Calculated properties

Crystal  Symmetry  Functional  Electronic density of states near the Fermi level (within about 0.4 eV) [states/eV per atom]  Modulus of rigidity (Hill average) [GPa]  Aggregate Young's modulus Y (VRH) [GPa]  Single-crystal elastic constant C11 [GPa]  Single-crystal elastic constant C12 [GPa]  Single-crystal elastic constant C13 [GPa]
NiRh3Zn4  P4/mmm  HISS  0.300  85.72  222.6  260.3  145.8  144.4